DFT results

* LaF₂I (space group R3̄m), neutral lanthanum monovacancy, 32 atoms per supercell: DFT (LDA) (remark: doubtful) total spin moment ms of the cell 0.000 μ_B, largest on-site spin moment 0.000 μ_B
* wurtzite ZnS (space group P6₃mc), neutral zinc monovacancy, 36 atoms per supercell: DFT-r2SCAN (remark: doubtful: the moment doesn't fit the electron count, so bands are partly filled on this k-mesh) total spin moment ms of the cell 1.25 μ_B, largest on-site spin moment 0.173 μ_B